| compound | symmetry | system | theory | result |
|---|---|---|---|---|
| Ca₃VN₃ | Cmcm | (001) surface plane, 10.0 Å thick film | HSE06 | theoretical smallest direct gap 1.288 eV |
| CoNi3Cu4 | Cmm2 | - | GGA-PBEsol | density of states within about 0.4 eV of the Fermi level 1.083 states/eV per atom; spin polarisation near the Fermi level -48.99 %; largest spin moment on one atom 1.600 μB |
| Sr5PtAg2 | P-1 | Co substituting for Pt, 1 in 4 | GAM | density of states within about 0.4 eV of the Fermi level 0.770 states/eV per atom |
| Heusler TiNi₂Sn | - | - | r²SCAN | density of states within about 0.4 eV of the Fermi level 0.614 states/eV per atom |